DFT results

When Al(CH3CH(CH2)CH3)2(CH2CHCH2) adsorbed on Al/Rh-terminated RhAl(110) is calculated with detailed balance with unit sticking on rev-vdW-DF2 (remark: this method missed its lab check on binding energies; a bond is so stretched that an adsorbate may be little more than its pieces), the log10 of the thermal desorption rate constant k_des in s⁻¹ at 200 °C is -9.2, the log10 of the thermal desorption rate constant k_des in s⁻¹ at 300 °C is -4.3 and the log10 of the thermal desorption rate constant k_des in s⁻¹ at 400 °C is -0.9. We ran r2SCAN+rVV10 on the reaction SiH2Cl* → SiH2* + Cl* (decomposition of an adsorbed fragment; the group's Cl moves to a surface Si atom that is two bonds from its site, and its Si atom bonds to a surface Si atom that is bonded to its site) at neighbouring atoms of two dimers in one row (Si-SiH2Cl and Si-Cl) on Si(001) 2×1 surface without co-adsorbates (2.36 nm² simulation cell) (remark: not checked against measurements; its electronic state is in doubt) and found that its reaction energy is -0.80 eV. We ran harmonic transition-state theory on rev-vdW-DF2 on the reaction CN* → C* + N* on Al/Ni-terminated NiAl(110) precovered with 10.7 O per nm² (periodic surface cell of 0.94 square nanometres) (remark: this method missed its lab check on clean surfaces' barriers; the surface itself rearranges) and found that its log10 of the forward rate coefficient in s⁻¹ at 200 °C is -8.6, its log10 of the forward rate coefficient in s⁻¹ at 300 °C is -4.9, its log10 of the forward rate coefficient in s⁻¹ at 400 °C is -2.3 and its log10 k_b (s⁻¹ per site, unit coverages) at 300 °C is -4.5. We ran HSE06-D3//r2SCAN+rVV10 on TiCl4 on an unpassivated rutile TiO2(110) surface (coverage 0.87 per nm², reacted: split into TiCl2 (on O) and 2 × Cl (on Ti), 2 Ti-Cl bonds opened) (remark: not checked against measurements; depends on the slab's thickness; other products may be lower) and found that its reactive chemisorption energy, gas-phase reference (negative = exothermic) is -2.43 eV. We ran rev-vdW-DF2 on HCOOH adsorbed on the clean W(110) surface (associative (non-dissociative) adsorption at 0.88 nm⁻²) (remark: the same calculation in r2SCAN+rVV10 missed its lab check) and found that its adsorption energy (negative if bound) is -1.81 eV. We ran PBE0-D3(BJ)//ωB97X-D3(BJ) on the gas-phase reaction e + TiF2Cl2 → TiFCl2 + F⁺ + 2e (remark: not checked against measurements) and found that its 0 K thermochemical threshold energy is 22.81 eV. When a Ge DB (back bonds: 2 Ge, 1 O) + H near the Al2O3/Ge(001) interface (0.8 Å deep in Ge, interface 1, top Al2O3/Ge(001) interface) is calculated with r²SCAN (remark: one site in one model; a lower structure may be missing; not checked against measurements), the energy released on binding a free H atom, with the defect in charge state 0 both before and after is 3.12 eV, the binding energy relative to an isolated H atom with the Fermi level at the Ge valence band maximum (positive = bound) is 3.02 eV, the H detachment energy to a free atom (electron chemical potential at Ge midgap, positive if bound) is 2.89 eV and the E_b vs. free H atom (E_F = E_C of Ge, positive if bound) is 2.76 eV. We ran r²SCAN on a-In-Zn-O (In:Zn = 5:1) containing an O_i defect (charge 0, as a peroxide ion, with O bonded to Zn at 1.95 Å, In at 2.36 Å, and O bonded to Zn at 2.12 Å, In at 2.15 Å) (remark: a learned potential made the glass) and found that its O–O bond distance is 1.498 angstrom, its wavenumber of the highest harmonic normal mode of the defect in a frozen host is 835 cm^-1 and its mean q_Bader of that O is -0.71 e. We ran r2SCAN+rVV10 on non-polar orthorhombic HfO2 (space group Pbcn) (epitaxially strained to the (011) plane of the polar phase at +3% biaxial strain, in its own lowest-energy orientation) and found that its average QTAIM atomic charge of Hf is 2.74 e and its average QTAIM atomic charge of O is -1.37 e. We ran PBE0-D3(BJ)/SMD//B3LYP-D4 on Si(CH3)2(OH)–OSi(OH)3 + HF2⁻(aq) (Si–O cleavage, low-k SiCOH cluster model) (3 extra explicit H2O, [etchant] = 1 M, direct route, no adduct) (remark: this method missed its lab check; a lower path may exist) and found that its activation free energy at 25 °C (largest rise from the reactants or any earlier minimum) is 89.8 kJ mol⁻¹ and its log10(k_Eyring/s⁻¹) per bond at 25 °C with 1 mol/L etchant is -2.9. We ran PBEsol + harmonic transition-state theory on rescaled RPBE geometries and vibrations on F migration by the interstitial mechanism in Co [Fm-3m] (ferromagnetic, under 1 bar of F2, as if the solution stayed dilute and no compound formed) (remark: not checked against measurements) and found that its log₁₀[Φ/(atoms m⁻¹ s⁻¹)] at 100 °C is -10.9, its log₁₀[Φ/(atoms m⁻¹ s⁻¹)] at 400 °C is 2.1 and its log₁₀[Φ/(atoms m⁻¹ s⁻¹)] at 800 °C is 8.2. When an O atom (neighbours Ga at 1.85 Å (which has 4 O), Ga at 1.87 Å (4 O), Zn at 2.00 Å (3 O), Zn at 2.43 Å (4 O); 3.48 Å from the defect) at an O vacancy (charge 0; the missing O was bonded to 2 Ga and 1 Zn; nearest metals Ga at 1.4 Å, Zn at 1.8 Å, Ga at 2.1 Å, Ga at 3.3 Å and Zn at 3.3 Å) in amorphous ternary oxide containing gallium and zinc in a mole ratio of 1 to 1 is calculated with LAK ΔSCF on r2SCAN geometries (remark: not checked against measurements; a learned potential made the glass), the O 1s XPS binding energy shift vs. the mean over O atoms in the defect-free film is 0.22 eV. We ran PBEsol ΔSCF on r2SCAN geometries on F on the O site in romarchite (SnO) (charge +1, atom: O with 4 Sn at 2.15 to 2.26 Å, 3.9 Å from the defect) (remark: such values missed their lab check) and found that its E_B(O 1s) − E_B(O 1s, perfect crystal) is 0.31 eV. When Cr on Ga's site in wurtzite GaN [P63mc] (net spin 2 μB at charge +1 and 3 μB at charge 0) is calculated with r2SCAN + one-dimensional multiphonon theory with HSE06 coupling (remark: other routes probably dominate; such values missed their lab check badly, and real capture can be far faster), the electron trapping cross-section at 300 K, direct multiphonon mechanism, trap charge +1 before capture is 1.5e-16 cm². When the gas-phase reaction SiCl2(OH)2 → SiCl2(OH) + OH is calculated with PBE0-D3(BJ) (remark: not checked against measurements), the bond dissociation enthalpy, ΔH_298 is 528.1 kJ mol⁻¹ and the entropy of reaction, ΔS_rxn (T = 298 K, P = 1 bar) is 172 J/(mol K). When an unsupported (0001) film with a thickness of 0.8 nm, made of MoP [P-6m2, no. 187] (5 atomic layers thick, Mo-terminated top and bottom, top side covered with 5.5 ordered H adatoms per nm², current in the [11-20] direction at 300 K) is calculated with RPBE on rescaled r2SCAN geometries (remark: not checked against measurements; functionals differ widely on its moments), the ballistic conductance normalised to width is 7.41 G₀/nm, the ballistic conductance per unit cross-sectional area is 0.718 ×10¹⁵ S/m², the specific ballistic conductance (G/A) divided by its bulk value is 1.19, the fraction of bulk conductivity at the same constant scattering time is 0.440 and the fraction of the adsorbate-free film's ballistic conductance along the same lattice direction is 0.738. We ran HSE on an O vacancy filled by one H in amorphous In-Ga-Zn oxide, In:Ga:Zn atomic ratio 1:4:1 (mean over 6 sites with 3 Ga around the site, Fermi level at the conduction band minimum, against ½O2 and ½H2) (remark: a learned potential made the glass; not checked against measurements; some of its traps are shallow in r2SCAN, and may ionise in a larger cell) and found that its energy required to form the defect in charge state -1 is 4.55 eV. When a free pair of neutral scandium and rhenium atoms (lowest-lying state found, central collision (b = 0), energy in the centre-of-mass frame) is calculated with scalar-relativistic ωB97M-V (remark: not checked against measurements), the minimum interatomic separation R_min in a collision at 300 eV is 0.841 angstrom, the minimum interatomic separation R_min in a collision at 1000 eV is 0.620 angstrom and the minimum interatomic separation R_min in a collision at 3000 eV is 0.4425 angstrom. We ran r2SCAN+rVV10 on Sb6/Mo(110) (most stable structure located, not reacted with the substrate) (remark: this method missed its lab check) and found that its per-atom dissociation energy of the supported cluster into isolated adatoms is -0.19 eV, its binding energy per atom relative to free atoms (positive = bound) is 4.67 eV, its binding energy relative to separate adsorbed clusters of 4 and 2 atoms (positive if bound) is 0.02 eV and its binding energy relative to separate adsorbed clusters of 3 and 3 atoms (positive if bound) is -0.19 eV. We ran HSE on complex of Zr_Mo and a nearby H adatom in unsupported monolayer 2H-MoS2 (remark: the same atoms are lower as another defect; such values missed their lab check) and found that its (+/0) defect level above the top of the valence band is -0.06 eV, its (+/0) defect level below the bottom of the conduction band is 2.28 eV, its ε(+1/0) − E_vac is -6.43 eV, its (0/-) defect level above the top of the valence band is 0.87 eV, its (0/-) defect level below the bottom of the conduction band is 1.35 eV and its ε(0/-1) − E_vac is -5.51 eV. When Cu(cyclo[CCH2CH2CHCHCH2CH2CH])(hfac) adsorbed on Al-terminated θ-CuAl2(001) (hfac: hexafluoroacetylacetonate) is calculated with rev-vdW-DF2 (remark: the surface itself rearranges), the q_ads (Bader) is -3.37 e, the work function shift on adsorption at 1 adsorbate per 1.83 nm² is -0.20 eV and the highest harmonic vibrational frequency of the adsorbate is 3103 cm^-1. We ran r²SCAN on the polar Pca2₁ phase of Hf0.5Zr0.5O2 with 6.25 cat.% Sn (single-domain (001) epitaxial film at +2% in-plane biaxial strain, single Hf15Zr15Sn2O64 SQS, 1 ∥ long axis, 3 ∥ polarization defined relative to the fluorite phase) (remark: not checked against measurements) and found that its elastic modulus C44 is 84 GPa, its elastic modulus C55 is 49 GPa and its elastic modulus C66 is 94 GPa. We ran ωB97X-D3(BJ) on the initial complex formed between MoOCl4 and HCOOH in the gas phase before protolytic cleavage to MoO(HCOO)Cl3 and HCl (spin-zero state) and found that its relative entropy at 298 K and 1 bar (vs. separated reactants) is -154.4 J/(mol K) and its Hirshfeld group charge Q of the atoms originating from the first reactant is -0.09 e. We ran transition-state theory on optB88-vdW//r2SCAN+rVV10 on the reaction O-H* + AlH3(NMe3) → O-AlH2(NMe3)* + H2 (AlH3(NMe3) = trihydrido(trimethylamine)aluminium) on amorphous SiO2 with a methylated surface, used as a model of SiOCH, having 2.8 Si-CH3 and 1.4 OH per square nanometer (in-plane cell area 1.45 nm², pressure of the gas 10 Pa) (remark: r2SCAN+rVV10 missed its lab check on sticking probabilities; one patch of a glass that a learned potential made; the slab may have a lower form) and found that its log10 of the net turnover frequency in s⁻¹ at 150 °C, neglecting competing reactions is 3.9, its log10 of the net turnover frequency in s⁻¹ at 250 °C, neglecting competing reactions is 3.1, its log10 of the net turnover frequency in s⁻¹ at 350 °C, neglecting competing reactions is 2.6 and its log10 of the net turnover frequency in s⁻¹ at 450 °C, neglecting competing reactions is 2.2. We ran r2SCAN+rVV10 on the reaction O-H* + hexyne → O-(hexyne·H)* (hexyne = 3-hexyne) on amorphous Al2O3 with 7.2 OH per nm² (1.11 nm² cell) (remark: one patch of a glass that a learned potential made; the slab has a lower form) and found that its d_TS(H–C) of the bond formed in the reaction is 1.31 angstrom, its d_TS(C–O) of the bond formed in the reaction is 2.08 angstrom, its d_TS(O–H) of the bond cleaved in the reaction is 1.27 angstrom, its lower limit of the transition-state imaginary frequency is 769 cm^-1 and its zero-point energy correction to the transition-state energy relative to the separated reactants is -0.07 eV. We ran r2SCAN+rVV10//rev-vdW-DF2 on the reaction Ru(dmpd)* → Ru(CH3C(CH2)CC(CH2)CH3)* + H* on Ru(10-11) (dmpd: 2,4-dimethylpentadienyl) (remark: the same calculation in rev-vdW-DF2 missed its lab check) and found that its forward barrier E_a,fwd, referenced to the adsorbed reactant is 0.88 eV. We ran B2GP-PLYP-D3(BJ)//ωB97X-D3(BJ) on the gas-phase DEA reaction MoBr2(CO) + e⁻ → MoBr(CO)⁻ + Br (remark: not checked against measurements) and found that its 0 K thermochemical threshold energy is 1.64 eV. We ran HSE on polar orthorhombic (Pca21) ZrO2 with Se on 6.25% of the anion sites (σ = 0, Zr32O60Se4 supercell) (remark: not checked against measurements) and found that its lattice parameter a is 5.342 angstrom, its b lattice parameter is 5.133 angstrom and its unit-cell dimension along the c axis is 5.190 angstrom. When the gas-phase DEA reaction MoOBr3 + e⁻ → MoBr3⁻ + O is calculated with r2SCAN-D4//ωB97X-D3(BJ) (remark: not checked against measurements), the 0 K thermochemical threshold energy is 3.81 eV. We ran RPBE on r2SCAN geometries on nickel impurity atoms dissolved in TiAl3 [I4/mmm, no. 139] (chemical-potential range limited by precipitation of the pure elements or by vacancies forming spontaneously, without other compounds as competing phases) (remark: the same calculation in r2SCAN missed its lab check; this route is in doubt) and found that its equilibrium E_a for Al-vacancy-assisted diffusion from the ground-state site, Ti-rich is 2.76 eV and its Al-rich equilibrium activation enthalpy of diffusion via V_Al, with its most stable site as the zero of energy is 4.09 eV. When the reaction CH3CNCH* → CH2CNCH* + H* on Al/Ir-terminated IrAl(110) is calculated with harmonic transition-state theory on optB88-vdW//rev-vdW-DF2 (remark: the same calculation in rev-vdW-DF2 missed its lab check on barriers), the log10 of the forward rate coefficient in s⁻¹ at 200 °C is 0.5, the log10 of the forward rate coefficient in s⁻¹ at 300 °C is 2.5, the log10 of the forward rate coefficient in s⁻¹ at 400 °C is 4.0 and the log10 k_b (s⁻¹ per site, unit coverages) at 300 °C is 4.8. When monoclinic (P21/c) Hf0.5Zr0.5O2 with Yb on 12.5% of the cation sites and compensating vacancies on 3.12% of the O sites (stress-free, one quasi-random Hf14Zr14Yb4O62 cell) is calculated with GGA-PBEsol (remark: not checked against measurements), the shortest edge length of the pseudo-cubic unit cell is 5.165 angstrom, the second-longest pseudocubic lattice parameter is 5.196 angstrom and the maximum pseudocubic lattice parameter is 5.318 angstrom.